DFT results

With DFT-r2SCAN, we obtain for hydrogen in an interstitial position (H_i) in ferroelectric orthorhombic HfO2 (charge +1, C1 symmetry, local vibrational mode: the highest of 3, mainly a stretch of O-H) a change in harmonic wavenumber upon deuteration at the defect's H site of -973.2 1/cm, a harmonic isotopic frequency ratio ω_H/ωD (D substituted for the H atom of the defect) of 1.375 and a Δω_harm (¹⁶O → ¹⁸O at an O site 0.97 Å from the defect H) of -11.1 1/cm.

With DFT-r2SCAN, we obtain for an oxygen–gold defect pair (O_i–Au_Si) in Si (charge +1, Cs symmetry, local vibrational mode: the highest of 2, an asymmetric Si-O-Si stretch) a ν_harm(¹⁸O) − ν_harm(¹⁶O) for isotopic substitution of the defect O of -48.8 1/cm.

Calculations on a carbon–boron defect pair (C_i–B_Si) in 4H-SiC (space group P6_3mc, No. 186) (4H polytype, charge 0, Cs symmetry, local vibrational mode: the 2nd highest of 5) with DFT-r2SCAN yield a harmonic vibrational frequency shift on substituting ¹⁰B for the defect's ¹¹B of 25.7 1/cm.

Calculations on a scandium–magnesium defect pair (Sc_Ga–Mg_Ga) in GaN (charge -1, Cs symmetry, local vibrational mode: the 2nd highest of 3, in a phonon gap) with DFT-r2SCAN (remark: its lab check passed, but had no case like this) yield a Δω_harm (²⁴Mg → ²⁶Mg at the defect Mg) of -5.8 1/cm.

Calculations on C on O's site next to interstitial H in alpha-quartz SiO2 (space group P3221) (charge -1, C1 symmetry, local vibrational mode: the 2nd highest of 2, a bend or wag of H across its bond to C, in a phonon gap) with DFT-r2SCAN (remark: its lab check passed, but had no case like this) yield a ¹²C→¹³C isotope shift of the harmonic frequency for the defect's C atom of -1.3 1/cm.

With DFT-r2SCAN, we obtain for hydrogen in an interstitial position (H_i) in 2H-WS2 (space group P6_3/mmc, No. 194) (2H polytype, at the measured lattice, charge 0, Cs symmetry, local vibrational mode: the 2nd highest of 4, a bend or wag of H across its bond to S) a change in harmonic wavenumber upon deuteration at the defect's H site of -180.1 1/cm, a harmonic isotopic frequency ratio ω_H/ωD (D substituted for the H atom of the defect) of 1.375 and a Δω_harm (³²S → ³⁴S, one S at 1.43 Å from the defect H atom) of -0.8 1/cm.

Calculations on an oxygen self-interstitial (O_i) in corundum (Al2O3) (charge -2, C2 symmetry, local vibrational mode: the 2nd highest of 2, mostly of atoms other than the defect's O) with DFT-r2SCAN (remark: its lab check passed, but had no case like this) yield a ν_harm(¹⁸O) − ν_harm(¹⁶O) for isotopic substitution of the defect O of -4.2 1/cm.

Calculations on a hydrogen–nitrogen defect pair (H_i–N_S) in molybdenite (MoS2) (space group P6_3/mmc, No. 194) (2H polytype, at the measured lattice, charge 0, C3v symmetry, local vibrational mode: the 2nd highest of 5, a bend or wag of H across its bond to N, 2-fold degenerate) with DFT-r2SCAN yield a change in harmonic wavenumber upon deuteration at the defect's H site of -202.6 1/cm, a harmonic isotopic frequency ratio ω_H/ωD (D substituted for the H atom of the defect) of 1.297 and a Δω_harm (¹⁴N → ¹⁵N at the defect N) of -3.4 1/cm.

With DFT-r2SCAN, we obtain for a phosphorus–carbon defect pair (P_Si–C_Si) in beta-Si3N4 (space group P6_3/m, No. 176) (charge -1, C1 symmetry, local vibrational mode: the 5th highest of 5, in a phonon gap) (remark: its lab check passed, but had no case like this; may lie within the host's longitudinal optical band) a ¹²C→¹³C isotope shift of the harmonic frequency for the defect's C atom of -5.7 1/cm.